Ru(0001) (clean surface), bis(acetylacetonato)dicarbonylruthenium adsorbed on a full inhibitor layer of (dimethylamino)trimethylsilane (bound by SiMe3(NMe2) → SiC5H14N* + ½ H2; 1.9 per nm²), 1.57 nm² periodic slab model; transition-state theory on optB88-vdW//r2SCAN+rVV10 (remark: not checked against measurements; the inhibitors move aside, over an unknown barrier; with estimated vibrations); Arrhenius activation energy of molecular desorption at 250 °C: 1.18 eV; log10 k_des (k_des in s⁻¹) for desorption of the intact molecule at 150 °C: 6.4; log10 k_des (k_des in s⁻¹) for desorption of the intact molecule at 250 °C: 9.1; log10 k_des (k_des in s⁻¹) for desorption of the intact molecule at 350 °C: 10.9
a-Ta₂O₅ slab with 4.7 surface OH per nm², HfCl4 adsorbed on a full inhibitor layer of butylphosphonic acid (bound by BuPO3H2 + OH* → PC4H10O3* + H2O; 4.7 per nm²), 1.27 nm² periodic slab model; transition-state theory on optB88-vdW//r2SCAN+rVV10 (remark: not checked against measurements; one patch of a glass that a learned potential made; the slab has a lower form; with estimated vibrations); Arrhenius activation energy of molecular desorption at 250 °C: 0.55 eV; log10 k_des (k_des in s⁻¹) for desorption of the intact molecule at 150 °C: 9.9; log10 k_des (k_des in s⁻¹) for desorption of the intact molecule at 250 °C: 11.2; log10 k_des (k_des in s⁻¹) for desorption of the intact molecule at 350 °C: 12.0
a-HfO₂ slab with 6.7 surface OH per nm², SiH4 adsorbed, 1.19 nm² periodic slab model; transition-state theory on optB88-vdW//r2SCAN+rVV10 (remark: not checked against measurements; one patch of a glass that a learned potential made); Arrhenius activation energy of molecular desorption at 250 °C: 0.32 eV; log10 k_des (k_des in s⁻¹) for desorption of the intact molecule at 150 °C: 10.4; log10 k_des (k_des in s⁻¹) for desorption of the intact molecule at 250 °C: 11.2; log10 k_des (k_des in s⁻¹) for desorption of the intact molecule at 350 °C: 11.7; log10 k_des (k_des in s⁻¹) for desorption of the intact molecule at 450 °C: 12.0
bare TiN(100) slab, WF6 adsorbed on a full inhibitor layer of aniline (bound by aniline → C6H6N* + ½ H2; 4.5 per nm²), 1.78 nm² periodic slab model; transition-state theory on rev-vdW-DF2//r2SCAN+rVV10 (remark: not checked against measurements; with estimated vibrations); Arrhenius activation energy of molecular desorption at 400 °C: 0.33 eV; log10 k_des (k_des in s⁻¹) for desorption of the intact molecule at 250 °C: 12.2; log10 k_des (k_des in s⁻¹) for desorption of the intact molecule at 400 °C: 13.0
amorphous TiO2 with 4.1 OH per nm², tetrakis(dimethylamido)hafnium adsorbed on a full inhibitor layer of butylphosphonic acid (bound by BuPO3H2 + OH* → PC4H10O3* + H2O; 3.4 per nm²), 1.46 nm² cell; transition-state theory on HSE06-D3(BJ)//r2SCAN+rVV10 (remark: not checked against measurements; one patch of a glass that a learned potential made; with estimated vibrations); Arrhenius activation energy of molecular desorption at 250 °C: 0.94 eV; log10 k_des (k_des in s⁻¹) for desorption of the intact molecule at 150 °C: 7.9; log10 k_des (k_des in s⁻¹) for desorption of the intact molecule at 250 °C: 10.0; log10 k_des (k_des in s⁻¹) for desorption of the intact molecule at 350 °C: 11.5
Cu(111) (clean surface), trimethylaluminium adsorbed, 0.88 nm² periodic slab model; transition-state theory on rev-vdW-DF2//r2SCAN+rVV10 (remark: this method missed its lab check on desorption); Arrhenius activation energy of molecular desorption at 250 °C: 0.66 eV; log10 k_des (k_des in s⁻¹) for desorption of the intact molecule at 150 °C: 9.2; log10 k_des (k_des in s⁻¹) for desorption of the intact molecule at 250 °C: 10.7; log10 k_des (k_des in s⁻¹) for desorption of the intact molecule at 350 °C: 11.7; log10 k_des (k_des in s⁻¹) for desorption of the intact molecule at 450 °C: 12.4
amorphous Al2O3 with 7.2 OH per nm², bis(ethylbenzene)molybdenum adsorbed on a full inhibitor layer of bis(dimethylamino)dimethylsilane (bound by SiMe2(NMe2)2 + H* → SiC4H12N* + C2H7N; 1.8 per nm²), less one molecule per cell,, 1.11 nm² cell; transition-state theory on rev-vdW-DF2//r2SCAN+rVV10 (remark: not checked against measurements; crowded by its periodic images; one patch of a glass that a learned potential made; the slab has a lower form; with estimated vibrations); Arrhenius activation energy of molecular desorption at 250 °C: 1.04 eV; log10 k_des (k_des in s⁻¹) for desorption of the intact molecule at 150 °C: 6.0; log10 k_des (k_des in s⁻¹) for desorption of the intact molecule at 250 °C: 8.4; log10 k_des (k_des in s⁻¹) for desorption of the intact molecule at 350 °C: 10.0
Co(0001) (clean surface), bis(ethylcyclopentadienyl)ruthenium adsorbed on a full inhibitor layer of acetylacetone (enol) (bound by Hacac → C5H7O2* + ½ H2; 2.7 per nm²), 1.47 nm² periodic slab model; transition-state theory on rev-vdW-DF2//r2SCAN+rVV10 (remark: not checked against measurements; with estimated vibrations); Arrhenius activation energy of molecular desorption at 250 °C: 0.55 eV; log10 k_des (k_des in s⁻¹) for desorption of the intact molecule at 150 °C: 11.7; log10 k_des (k_des in s⁻¹) for desorption of the intact molecule at 250 °C: 13.0